Computed values

Cd4SnTe5 (space group Imm2) was studied in PET-OMat-S (machine-learned potential) (remark: without LO-TO splitting), where its maximum zone-center phonon frequency (no LO-TO splitting) equals 141 cm⁻¹. Within DFT-PBEsol, RuCoSi4 (space group #166) (P = 5 GPa) is found to have a DOS within ~0.4 eV of E_F of 0.387 states/eV per atom.